[PET-OMAD-S (machine-learned potential)] ordered PtGe₀.₅Si₀.₅ (Pmn2₁, orthorhombic), (100) slab, 5.5 Å thick film: surface energy = 1.51 J/m2
[rev-vdW-DF2] CdMnCl₄ (P2/m, monoclinic), 2D sheet, 1L: ionization potential = 6.56 eV